First-principles data

r²SCAN+rVV10 run on polar orthorhombic Hf0.5Zr0.5O2 (space group Pca2₁), (011) film, +3% biaxial strain, one Hf16Zr16O64 SQS finished: average QTAIM atomic charge of Hf = 2.73 e, average QTAIM atomic charge of Zr = 2.69 e, average QTAIM atomic charge of O = -1.36 e
r²SCAN+rVV10 run on polar orthorhombic (Pca21) HfO2, (011) film at +2% biaxial strain finished: average QTAIM atomic charge of Hf = 2.73 e, average QTAIM atomic charge of O = -1.37 e